According to HSE06, wurtzite GaN with Be on 2.08% of the cation sites and O on 2.08% of the anion sites (stress-free, one quasi-random Ga47BeN47O cell) (remark: this method missed its lab check) has a calculated electronic band gap (counting any defect levels) of 3.26 eV. According to HSE06 on r2SCAN+rVV10 geometries, wurtzite GaN alloyed with Zn and Si at 4.17% and 4.17% of the cation sites, respectively (stress-free, one quasi-random Ga44Zn2Si2N48 cell, uniform polarization reversal through the layered hexagonal structure) has a calculated electronic band gap (at the transition state) of 2.74 eV. At the HSE06 on r2SCAN+rVV10 geometries level, wurtzite GaN with Sb on 25% of the cation sites (stress-free, one quasi-random Ga36Sb12N48 cell) (remark: this method missed its lab check) shows a calculated electronic band gap (counting any defect levels) of 1.20 eV. At the LDA level, monoclinic (P21/c) ZrO2 (clamped to the polar phase's (001) plane at -2% biaxial strain, in its own lowest orientation) (remark: not checked against measurements) shows a calculated electronic band gap of 3.65 eV. According to r²SCAN, Mg-doped tetragonal (P42/nmc) Hf0.5Zr0.5O2 with Mg on 3.12% of cation sites and compensating vacancies on 1.56% of O sites (clamped to the polar phase's (111) plane at +3% biaxial strain, in its own lowest orientation, one quasi-random Zr16Hf15MgO63 cell) (remark: not checked against measurements; the tetragonal cell is distorted, and is tetragonal only on average) has a calculated electronic band gap (counting any defect levels) of 4.49 eV. According to HSE06 on r2SCAN+rVV10 geometries, the 180° domain wall on (21-30) in wurtzite GaP (an IDB* with a kink every 2½ cells, whose step moves those kinks, at +3% biaxial strain across the polar axis) (remark: not checked against measurements; small changes of the gap are unreliable) has a calculated electronic band gap (of a single domain, on the supercell's k-mesh) of 1.56 eV, a calculated electronic band gap (with the walls, on the supercell's k-mesh) of 1.51 eV, a valence band edge relative to the single-domain value of 0.04 eV and a conduction band offset relative to a single domain of 0.00 eV. According to HSE06 on r2SCAN+rVV10 geometries, ZrO2 (polar orthorhombic Pca2₁) doped with Mg on 3.12% of the cation sublattice and charge-balanced by vacancies on 1.56% of O sites (clamped to the polar phase's (111) plane at 0% biaxial strain, in its own lowest orientation, one quasi-random Zr31MgO63 cell) (remark: not checked against measurements) has a calculated electronic band gap (counting any defect levels) of 5.14 eV. At the HSE06 on r2SCAN+rVV10 geometries level, Hf0.5Zr0.5O2 (polar orthorhombic Pca2₁) doped with Ca on 3.12% of the cation sublattice and charge-balanced by vacancies on 1.56% of O sites ((001) film at +3% biaxial strain, one quasi-random Zr16Hf15CaO63 cell, lowest unconstrained path found for polarization reversal in 32 formula units) shows a calculated electronic band gap (at the transition state) of 5.10 eV.